Computed values

hafnon (HfSiO4), cobalt substituting for hafnium (Co_Hf), charge 0, spin 5/2, about Cs symmetry, nucleus: Hf with 8 O at 2.08 to 2.28 Å, 3.84 Å from the atom with the most spin by hybrid DFT (HSE06) (remark: hardly checked against measurements for such a metal; the isotropic part lacks core polarization) => isotropic ¹⁷⁷Hf hyperfine coupling a -3.46 MHz, axial ¹⁷⁷Hf hyperfine coupling b (A∥ = a + 2b) -0.08 MHz